Simulation summary

DFT (r2SCAN) run on La2Tl2SSe3 (P3m1, trigonal) finished: wavenumber of the lowest-lying optical phonon at the Brillouin zone centre (negative if imaginary) = 29.59 cm^-1, relative permittivity ε_r (electronic contribution, averaged over directions) = 6.719, long-wavelength refractive index n_∞ averaged over polarisation directions = 2.592, linear birefringence (e-ray index minus o-ray index) = 0.045
DFT (PBEsol) run on CsH2N (Cm), +2% biaxial strain in the (100) plane finished: wavenumber of the lowest-lying optical phonon at the Brillouin zone centre (negative if imaginary) = 24.09 cm^-1, relative permittivity ε_r (electronic contribution, averaged over directions) = 2.937, long-wavelength refractive index n_∞ averaged over polarisation directions = 1.714